Simulation summary

When ordered MgSnAs0.5P1.5 (#5) is calculated with r2SCAN+rVV10, the average Mg vibrational frequency ωav is 247 cm^-1, the average Sn vibrational frequency ωav is 135 cm^-1, the average As vibrational frequency ωav is 164 cm^-1 and the average P vibrational frequency ωav is 274 cm^-1.
We ran r2SCAN on SrS3 (strontium trisulfide) (#113) and found that its average Sr vibrational frequency ωav is 95 cm^-1 and its average S vibrational frequency ωav is 230 cm^-1.
When Al4CO4 (aluminium tetraoxycarbide) (#36) is calculated with r2SCAN, the average Al vibrational frequency ωav is 441 cm^-1, the average C vibrational frequency ωav is 697 cm^-1 and the average O vibrational frequency ωav is 509 cm^-1.
We ran r2SCAN+U on CaLaMnMoO6 (Pc) and found that its average Ca vibrational frequency ωav is 195 cm^-1, its average La vibrational frequency ωav is 126 cm^-1, its average Mn vibrational frequency ωav is 201 cm^-1, its average Mo vibrational frequency ωav is 251 cm^-1 and its average O vibrational frequency ωav is 384 cm^-1.
When LiIO3 (P42/n) is calculated with r2SCAN, the average Li vibrational frequency ωav is 403 cm^-1, the average I vibrational frequency ωav is 189 cm^-1 and the average O vibrational frequency ωav is 409 cm^-1.
When NiCoRhO4 (#91) is calculated with r2SCAN+U, the DOS-weighted average phonon frequency ωav is 353 cm^-1, the ΘD from the first moment of the phonon DOS is 678 K, the max. phononic bandgap width is 16 cm^-1, the zero-point energy is 65.7 meV/atom and the cv at 298 K is 0.474 J/(g K).
In experiments on NbO2 (low-temperature phase (distorted rutile), I41/a), the Debye temperature is 596 K (from elastic constants). We ran r2SCAN on NbO2 (niobium(IV) oxide) (#12) and found that its DOS-weighted average phonon frequency ωav is 366 cm^-1, its ΘD from the first moment of the phonon DOS is 702 K, its max. phononic bandgap width is 136 cm^-1, its zero-point energy is 68.1 meV/atom and its cv at 298 K is 0.456 J/(g K).
When pyrochlore gadolinium hafnate is calculated with r2SCAN, the average Gd vibrational frequency ωav is 110 cm^-1, the average Hf vibrational frequency ωav is 161 cm^-1 and the average O vibrational frequency ωav is 418 cm^-1.
We ran r2SCAN on ScCrN2 (#166) and found that its average Sc vibrational frequency ωav is 299 cm^-1, its average Cr vibrational frequency ωav is 271 cm^-1 and its average N vibrational frequency ωav is 537 cm^-1.
We ran r2SCAN on ordered Sc1.5Al0.5N (#194) and found that its average Sc vibrational frequency ωav is 270 cm^-1, its average Al vibrational frequency ωav is 182 cm^-1 and its average N vibrational frequency ωav is 473 cm^-1.
When KGdTe4 (#125) is calculated with r2SCAN+rVV10, the average K vibrational frequency ωav is 106 cm^-1, the average Gd vibrational frequency ωav is 98 cm^-1 and the average Te vibrational frequency ωav is 96 cm^-1.
When Co(HSeO3)2·2H2O (#14) is calculated with r2SCAN+U+rVV10, the average Co vibrational frequency ωav is 203 cm^-1, the average H vibrational frequency ωav is 1664 cm^-1, the average Se vibrational frequency ωav is 246 cm^-1 and the average O vibrational frequency ωav is 425 cm^-1.
When K2PdO2 (#71) is calculated with r2SCAN, the average K vibrational frequency ωav is 144 cm^-1, the average Pd vibrational frequency ωav is 190 cm^-1 and the average O vibrational frequency ωav is 369 cm^-1.
When TeSe (#1) is calculated with r2SCAN+rVV10, the average Te vibrational frequency ωav is 94 cm^-1 and the average Se vibrational frequency ωav is 122 cm^-1.
We ran r2SCAN+U on stillwellite-(Ce) (CeSiBO5) and found that its average Ce vibrational frequency ωav is 133 cm^-1, its average Si vibrational frequency ωav is 593 cm^-1, its average B vibrational frequency ωav is 840 cm^-1 and its average O vibrational frequency ωav is 520 cm^-1.
We ran r2SCAN on ZrTa2N (#129) and found that its average Zr vibrational frequency ωav is 185 cm^-1, its average Ta vibrational frequency ωav is 134 cm^-1 and its average N vibrational frequency ωav is 478 cm^-1.
We ran r2SCAN on Na2YbGeO4 (#121) and found that its average Na vibrational frequency ωav is 211 cm^-1, its average Yb vibrational frequency ωav is 108 cm^-1, its average Ge vibrational frequency ωav is 280 cm^-1 and its average O vibrational frequency ωav is 415 cm^-1.
When NiMn2Ti3(PO4)6 (#146) is calculated with r2SCAN+U, the average Ni vibrational frequency ωav is 226 cm^-1, the average Mn vibrational frequency ωav is 158 cm^-1, the average Ti vibrational frequency ωav is 337 cm^-1, the average P vibrational frequency ωav is 643 cm^-1 and the average O vibrational frequency ωav is 507 cm^-1.
We ran r2SCAN on BaMnGe (#129) and found that its average Ba vibrational frequency ωav is 83 cm^-1, its average Mn vibrational frequency ωav is 150 cm^-1 and its average Ge vibrational frequency ωav is 137 cm^-1.
We ran r2SCAN on HfNi5 (F-43m) and found that its average Hf vibrational frequency ωav is 116 cm^-1 and its average Ni vibrational frequency ωav is 202 cm^-1.
We ran r2SCAN on SrSeO4 (strontium selenate) (#63) and found that its average Sr vibrational frequency ωav is 133 cm^-1, its average Se vibrational frequency ωav is 339 cm^-1 and its average O vibrational frequency ωav is 435 cm^-1.
We ran r2SCAN on NiAs-type manganese monoantimonide and found that its average Mn vibrational frequency ωav is 164 cm^-1 and its average Sb vibrational frequency ωav is 108 cm^-1.
When SrAg2GeSe2S2 (C2) is calculated with r2SCAN, the average Ag vibrational frequency ωav is 73 cm^-1, the average Sr vibrational frequency ωav is 82 cm^-1, the average Ge vibrational frequency ωav is 206 cm^-1, the average Se vibrational frequency ωav is 139 cm^-1 and the average S vibrational frequency ωav is 221 cm^-1.
We ran r2SCAN+rVV10 on ordered Mg0.125Cd0.875Te (#216) and found that its average Mg vibrational frequency ωav is 227 cm^-1, its average Cd vibrational frequency ωav is 95 cm^-1 and its average Te vibrational frequency ωav is 106 cm^-1.